Simulation summary

1. tetragonal tin(II) selenide (space group I4/m): r2SCAN + spin-orbit coupling valence spin splitting 0.00 meV, valence spin splitting coefficient α 0.00 eV Å, conduction spin splitting 0.00 meV, conduction spin splitting coefficient α 0.00 eV Å